Calculated properties

When a film, in (111) orientation, of Ir3Rh (thickness ≈ 9 Å, Fe substituted for the outermost Rh) is calculated with r²SCAN (remark: doubtful), the work function Φ is 5.38 eV.
When a film, in (100) orientation, of ZrPd2Al5 (roughly 10 angstroms thick, using the ordered phase's crystallographic axes) is calculated with r²SCAN, the work function Φ is 4.52 eV.
We ran r²SCAN on a (100) slab of AgSn [I4/m] (t_film = 10.6 Å) and found that its work function Φ is 4.28 eV.
We ran BEEF-vdW on the (11-20) surface of AgCu4Al3 [P3m1] (5.5 Å film) and found that its work function Φ is 4.39 eV.
We ran optPBE-vdW on a (100) slab of BaPt4Si4 [I4/m] (t_film = 12.7 Å) and found that its work function Φ is 4.40 eV.
When a film, in (001) orientation, of Hf4VC5 (~11 Å thick ({100} of the parent cubic lattice), outermost C replaced by Si) is calculated with r²SCAN, the work function Φ is 4.32 eV.
When a (110) slab of Sr4Mg3Al [P4/mmm] (t_film = 5.7 Å) is calculated with r²SCAN+rVV10, the work function Φ is 2.68 eV.
We ran r²SCAN on the (100) surface of HfTi2Si2 [P4/mbm] (3.4 Å film) and found that its work function Φ is 4.01 eV.
When a (010) slab of Ni7Al3 [C2/m] (t_film = 7.3 Å) is calculated with r²SCAN+rVV10, the work function Φ is 4.77 eV.
We ran r²SCAN+rVV10 on a 2D sheet of MnAsSe4 [C2/m] (layer count 1) (remark: doubtful) and found that its work function Φ is 5.67 eV.
We ran vdW-DF-cx on a (110) slab of HfCu2 [I4/mmm] (t_film = 11.5 Å) and found that its work function Φ is 4.45 eV.
We ran r²SCAN on a (110) slab of Y4TaN5 [I4] (t_film = 5.3 Å) and found that its work function Φ is 2.53 eV.
When the (110) surface of Sc4ZrZn [P4/mmm] (6.8 Å film) is calculated with vdW-DF-C09, the work function Φ is 2.63 eV.
We ran GGA-PBEsol on a (110) film of YbIr (about 12 Å thick, with Co for the outermost Ir) (remark: doubtful) and found that its work function Φ is 2.56 eV.
We ran r²SCAN+D3(BJ) on a sheet of Nb2WS5Se [Cm] (1 layer) (remark: doubtful) and found that its work function Φ is 6.12 eV.
When a (111) slab of Mg3Ga [Pm-3m] (t_film = 10.0 Å) is calculated with HSE, the work function Φ is 3.83 eV.